Computed values

rhombohedral ordered InAs0.2Sb0.8 [R-3m, rhombohedral] (under 2 GPa pressure) was studied in DFT (PBEsol), where its D(E) averaged from about 0.2 eV below to about 0.2 eV above E_F equals 0.597 states/eV per atom.